Simulation summary

monoclinic PbGeP2O8 (No. 15)
functional: r2SCAN meta-GGA
electron density of states mass: 0.57 m_e
effective density of conduction states at 300 K: 1.1e+19 per cm³
distance to the next conduction band: 0.40 eV
hole mass: 2.3 m_e
hole density of states mass: 2.4 m_e
effective density of valence states at 300 K: 9.1e+19 per cm³